Computed values

Ni2CuB2 in P4/mbm; r²SCAN; PDOS(E$_F$) of nickel 3d orbitals per eV per atom of Ni 0.40; PDOS(E$_F$) of copper 3d orbitals per eV per atom of Cu 0.097; PDOS(E$_F$) of boron 2p orbitals per eV per atom of B 0.23
Rb$_2$(NH$_3$)$_2$C$_2$ in C2/m, no. 12; r²SCAN; average QTAIM charge of Rb 0.85 e; average QTAIM charge of C -0.75 e; average QTAIM charge of N -1.28 e; average QTAIM charge of H 0.39 e
K$_2$CuPt$_2$O$_6$ in C2/m, no. 12; r²SCAN; electron band mass 33.00 mₑ
Pr$_2$MgIrO$_6$ in P2$_1$/c, no. 14; r²SCAN; local magnetic moment on Ir excluding 4f moments 0.47 μ_B